Within r²SCAN, the Σ55 (9-52)[11-2] symmetric tilt grain boundary in bcc W is found to have a min. W-W interatomic distance, d_min of 2.44 Å.